Computed values

* Al4PSbAs2 (space group #82): DFT (PBEsol) computed energy band gap 1.0 eV
* In3PAsSb (space group #44), (010) facet, thickness t = 10.9 Å: HSE06 hybrid DFT computed minimum direct energy gap 1.191 eV
* hcp aluminum (space group #194), (10-10) facet, thickness t = 14.8 Å: PW91 (remark: doubtful: it includes the strain energy of another functional's geometry) surface energy per unit area 0.8 J/m^2 [observed: Al (fcc, Fm-3m): mean surface energy = 1.085 J/m² (polycrystal)]
* beta-ZrSi (space group Cmcm): DFT-LDA (remark: doubtful) average v_F 4.896 10⁵ m/s
* CuMgP (space group #62), neutral Cu_P, 24-atom supercell, referenced to the pure elements: PET-OMat-S (machine-learned potential) E_f 1.8 eV
* orthorhombic tridymite (silica) (space group #20), (110) facet, thickness t = 13.1 Å: HSE06@PBE computed energy band gap 3.5 eV [observed: bulk SiO2 (amorphous, fused silica): band gap = 9.0 eV (298 K)]
* ordered Ge0.5Sn0.5O2 (space group #65), (010) facet, thickness t = 6.6 Å: DFT-LDA (remark: doubtful: it includes the strain energy of another functional's geometry) surface energy per unit area 1.2 J/m^2
* CsCaCl3 (cesium calcium chloride) (space group #65), Y_Ca, (110) biaxial strain ε_∥ = -1.5% (ordered-cell indexing), 25% Y: DFT-LDA (remark: doubtful: the moment doesn't fit the electron count, so bands are partly filled on this k-mesh) total spin magnetic moment of the cell 0.721 μ_B, max. atomic spin moment m_s 0.233 μ_B
* Sn4SeTe3 (space group C2/m), Al substituting for Sn (next to 2 Se and 4 Te), 12.5% Al: DFT (PBEsol) cell length a 14.44 Å, lattice constant b 4.350 Å, length of lattice vector c 7.461 Å, average of the 6 shortest interatomic distances from the doping site 2.875 Å, per-atom volume change ΔV/V_0 -3.172 %
* Al2InSb3 (space group #156), (11-20) facet, thickness t = 6.7 Å: r2SCAN meta-GGA IP 5.1 eV
* ordered Sc0.75Al0.25N (space group #12), (010) facet, thickness t = 7.7 Å: DFT-LDA computed energy band gap 0.5 eV
* MoTiN2 (space group #164), (10-10) facet, thickness t = 4.9 Å: DFT (PBE) density of states within about 0.2 eV of the Fermi energy 0.521 states/eV per atom
* SnPb2Se2Te (space group #44), (100) facet, thickness t = 8.7 Å: PET-OMat-S (machine-learned potential) surface energy per unit area 0.2 J/m^2
* VMoS3Te (space group #6), nanosheet, number of layers: 1: PBE+D3(BJ) net magnetization 0.0 μB/atom
* ordered Sn0.5Si0.5C (space group #156), neutral V_Sn (site 1 of 3), 36-atom supercell, referenced to the pure elements: DFT (PBEsol) E_f 6.1 eV
* ordered Al0.25Ga0.75As (space group #8): HSE03 computed energy band gap 1.1 eV [observed: Al0.25Ga0.75As (alloy, F-43m): band gap = 1.81 eV (film, 300 K, direct, reflectivity)]
* TiZr2HfN4 (space group #10), Mo_Zr (site 2 of 2), substitution level 1/8: DFT (PBE) density of states within about 0.4 eV of the Fermi energy 0.354 states/eV per atom
* NbTa5O15 (space group #1): r2SCAN+D3(BJ)-ATM (remark: doubtful: it includes the strain energy of another functional's geometry) E_form -3.0 eV atom⁻¹
* 4H-Ge (space group P63/mmc), (0001) surface, 13.4 Å film, hydrogen-capped: DFT (PBE) z_max − z_min of the non-H nuclei in the slab 10.70 Å, shortest distance between non-H atoms 2.476 Å
* NiZnRb2Cl6 (space group #164): DFT-LDA (remark: doubtful: it includes the strain energy of another functional's geometry) E_form -1.5 eV atom⁻¹
* PbSnSe2, nanosheet: HSEsol (remark: doubtful) IP 4.4 eV
* fluorite-type cobalt disilicide, (111) facet, thickness t = 18.4 Å: r2SCAN meta-GGA workfunction 5.2 eV [observed: CoSi2 (Fm-3m): work function = 4.4 eV]
* C40 TaSi2 (space group P6422), (0001) surface, 10.9 Å film: DFT (PBE) density of states within about 0.2 eV of the Fermi energy 0.708 states/eV per atom
* TlBiSeTe (space group R3m), (11-20) surface, 4.4 Å film: PET-MAD-S 1.6 (machine-learned potential) surface energy per unit area 0.2 J/m^2